r2SCAN meta-GGA predicts that the (010) surface of Hg2Zn3Se4Te (R3m) (8.4 Å film) has a surface formation energy of 0.23 J/m2.

GGA-PBEsol gives a Si(Ni)^{×} center in SrNi2Si2 (I4/mmm, No. 139) (25-atom cell) an average DOS within approximately ±0.4 eV of the Fermi level of 0.566 states/eV per atom.

r2SCAN meta-GGA predicts that CoIn2 (I4/mcm) has an average DOS within approximately ±0.2 eV of the Fermi level of 0.685 states/eV per atom.

DFT-LDA gives a neutral Te vacancy (5-fold site) in Sc2Te3 (P-1) (30-atom cell) (remark: doubtful: the moment doesn't fit the electron count, so bands are partly filled on this k-mesh) a net spin magnetization integrated over the cell of 0.829 μB and a maximum local spin moment of 0.203 μB.